Simulation summary

Compound & Space group & Case & Method & Strain energy E$_s$ [meV per atom] & Uniaxial normal stress (compression negative) [GPa] \\
\hline
SiO2 & P6222 & +3% uniaxial strain along [0001] & non-SCC DFTB (tight binding) & 3.653 & 3.119 \\